Computed values

At the LAK ΔSCF on r2SCAN geometries level, an O atom (of a hydroxyl; neighbours Ga at 1.85 Å (which has 4 O), In at 2.15 Å (3 O); H at 0.998 Å; 1.0 Å from the defect) at interstitial H (charge -1; as a hydroxyl; nearest metals Ga at 2.5 Å, Zn at 2.5 Å, In at 2.7 Å, Zn at 3.0 Å and In at 3.1 Å) in low-density a-InGaZnO<sub>4</sub> (ρ = 5.24 g/cm³) (remark: a learned potential made the glass; it may ionize in a larger cell; metals trap two of the electrons, and in HSE06 such forms are almost never as stable as charge +1; includes a lasting rearrangement of the glass; without the cell's charged background, about 0.2 eV higher per unit of positive charge) shows an O 1s core-level shift (CLS) from the mean O binding energy in the pristine film of 0.87 eV.